When the S<sub>C</sub>–S<sub>C</sub> center in 4H-SiC (4H polytype, charge +1, spin 1/2, on the hexagonal site of C and the quasi-cubic site of C, about Cs symmetry, nucleus: C with 4 Si at 1.88 to 1.89 Å, 3.56 Å from the atom with the most spin, mean of 2 alike) is calculated with DFT-HSE06, the isotropic HFCC for ¹³C is 26.2 MHz, the axial component b of the carbon-13 hyperfine tensor (A∥ = a + 2b) is 0.24 MHz, the atomic spin population (Voronoi partitioning) is 0.005 electrons and the s-projected spin magnetization within the atom's PAW sphere is 0.004 electrons.